[DFT-PBE] LiHf2Ir5B2 (space group P4/mbm, no. 127): atomic volume = 13.5 Å^3/atom
[DFT-r2SCAN] Mg3PdP2 (space group I-42d, no. 122): theoretical density = 3.69 g/cm³, signed distance to the hull of all other phases (positive above) = 98 meV per atom, cohesive energy Ec = 3.35 eV per atom
[r²SCAN+U] potassium metagallate (space group I-42d, no. 122): theoretical density = 3.88 g/cm³ [observed: KGaO2 (Pbca): density = 3.78 g/cm³]
[DFT-r2SCAN] Mg2PtSi (space group P63/mmc): theoretical density = 6.72 g/cm³, cohesive energy Ec = 4.11 eV per atom, density of states at the Fermi energy = 0.214 per eV per atom
[DFT-PBE] ordered CoSb0.5As1.5 (space group P-1, no. 2): net spin moment = 0.00 Bohr magnetons per atom
[r²SCAN+U+rVV10] Ba2CrWO6 (space group I4/mmm, no. 139): atomic volume = 12.8 Å^3/atom
[DFT-r2SCAN] SrGa2Te4 (space group I422, no. 97): formation enthalpy = -0.88 eV per atom
[r²SCANh] Li3TlO2 (space group R-3m, no. 166): theoretical direct gap Eg^dir = 2.69 eV, theoretical density = 6.09 g/cm³, signed distance to the hull of all other phases (positive above) = 17 meV per atom
[DFT-r2SCAN] Li2AuSb (space group F-43m, no. 216): shear elastic modulus = 25 GPa, Young's modulus (Y) = 67 GPa
[r²SCAN+rVV10] HfGeF8 (space group Cccm, no. 66): theoretical E_gap = 6.84 eV
[DFT-PBE] Pb2(BF4)F3 (space group P3, no. 143): atomic volume = 20.3 Å^3/atom
[DFT-r2SCAN] ZrNbCo2H6 (space group Amm2, no. 38): theoretical E_gap = 0.00 eV